First-principles data

WMoSe2Te2 (Pmm2), neutral Se-on-Te antisite (next to 3 W), 24-atom cell, from the pure elements | optB88-vdW | defect formation energy -0.79 eV
SrAu2Ga2 (P4/nmm, #129), neutral Au vacancy (VAu) (4-fold site), 30-atom cell, chemical potentials of the pure elements | r2SCAN meta-GGA | defect formation energy 1.13 eV
Rb2RhF6 (P-3m1, #164), neutral interstitial Li (Li_i), 27-atom cell, chemical potentials of the pure elements | PET-OMat-S (machine-learned potential) | defect formation energy -3.89 eV
Zr2NiAu3Al2 (P3m1, #156), neutral Zr vacancy (VZr) (next to 6 Al, 7 Au and 1 Ni), 32-atom cell, chemical potentials of the pure elements | DFT-LDA (remark: doubtful: it includes the strain energy of another functional's geometry) | defect formation energy 3.08 eV
O2I (P2_1/c, #14), neutral O vacancy (VO) (site 1 of 4), 24-atom simulation cell, O-rich chemical potentials | rVV10 | defect formation energy 1.47 eV
CaPtPdAl2 (P4/nmm), neutral Ca interstitial, 30-atom cell, from the pure elements | PET-MAD-S 1.6 (machine-learned potential) | defect formation energy 2.70 eV
Au2In2BiSb (P-4m2), neutral In vacancy (site 1 of 2), 24-atom cell, from the pure elements | PET-MAD-S 1.6 (machine-learned potential) | defect formation energy 0.82 eV
Ir2Zn2B (P4/mbm), neutral Zn vacancy, 40-atom cell, from the pure elements | r2SCAN meta-GGA | defect formation energy 1.22 eV
CoAl2 (P4/mmm, #123), neutral Co vacancy (VCo), 24-atom simulation cell, Al-rich chemical potentials | HSE06 hybrid DFT (remark: doubtful: it includes the strain energy of another functional's geometry) | defect formation energy 0.76 eV
BaPd6Sb4 (P-6m2, #187), neutral Sb antisite on the Pd site (SbPd) (6-fold site), 33-atom cell, chemical potentials of the pure elements | HSE06 hybrid DFT (remark: doubtful: it includes the strain energy of another functional's geometry) | defect formation energy 1.61 eV
WMo5N3 (P3m1, #156), neutral N vacancy (VN) (site 1 of 3), 36-atom cell, chemical potentials of the pure elements | r2SCAN meta-GGA | defect formation energy 1.59 eV
Sc3Ru2In3 (P31m), neutral In interstitial, 24-atom cell, from the pure elements | HSE06 hybrid DFT (remark: doubtful: it includes the strain energy of another functional's geometry) | defect formation energy 1.70 eV
NaLiPo (P4/nmm), neutral Po vacancy, 24-atom cell, from the pure elements | r2SCAN meta-GGA | defect formation energy 3.83 eV
Cd5HgS4Te2 (P1, #1), neutral S vacancy (VS) (site 4 of 4), 24-atom cell, chemical potentials of the pure elements | r2SCAN+SOC (remark: doubtful: it includes the strain energy of another functional's geometry) | defect formation energy 1.61 eV
Ag5Al (P4/mmm), neutral Ag vacancy (site 2 of 3), 24-atom cell, Ag-rich | HSE06 hybrid DFT (remark: doubtful: it includes the strain energy of another functional's geometry) | defect formation energy 0.77 eV
Mn3Al4 (I4/mmm, #139), neutral Al vacancy (VAl) (next to 8 Al and 6 Mn), 35-atom simulation cell, Al-rich chemical potentials | GGA-PBEsol | defect formation energy 1.95 eV
MgZn3Sn2O8 (C2/m, #12), neutral Zn vacancy (VZn) (6-fold site), 28-atom cell, chemical potentials of the pure elements | optB88-vdW (remark: doubtful: it includes the strain energy of another functional's geometry) | defect formation energy 5.59 eV
SrAgVTe3 (P2_1/m, #11), neutral vanadium antisite on the Te site (next to 1 Ag and 2 V), 24-atom cell, chemical potentials of the pure elements | GGA-PBEsol | defect formation energy 3.56 eV
GaAlBN3 (P2_1, #4), neutral Ga vacancy (VGa), 36-atom cell, chemical potentials of the pure elements | MS1 (remark: doubtful: it includes the strain energy of another functional's geometry) | defect formation energy 5.25 eV
Zr2TiSe6 (P-3m1), neutral H interstitial, 36-atom cell, from the pure elements | r2SCAN+D3(BJ)-ATM | defect formation energy 2.56 eV
Ge3Si2C3 (Fmm2, #42), neutral Ge antisite on the Si site (GeSi), 64-atom cell, chemical potentials of the pure elements | optB86b-vdW (remark: doubtful: it includes the strain energy of another functional's geometry) | defect formation energy 0.98 eV
CsNa2H2F (Immm, #71), neutral H vacancy (VH), 30-atom cell, chemical potentials of the pure elements | r2SCAN+D4 | defect formation energy 1.23 eV
Y6Zn5Al (Cmmm, #65), neutral Al antisite on the Y site (AlY) (next to 1 Al and 7 Zn), 36-atom cell, chemical potentials of the pure elements | r2SCAN meta-GGA | defect formation energy 0.80 eV
InGa5As5Sb (Pm, #6), neutral Ga vacancy (VGa) (site 5 of 5), 24-atom cell, chemical potentials of the pure elements | DFT-LDA (remark: doubtful: it includes the strain energy of another functional's geometry) | defect formation energy 2.32 eV